- hcp Re [P63/mmc]: DFT-PBE (remark: without LO-TO splitting) ω_max(Γ) 111 cm-1
- NiPd2Zn [P4/mmm]: DFT (r2SCAN) (remark: doubtful) largest local magnetic moment (spin contribution) 0.710 Bohr magnetons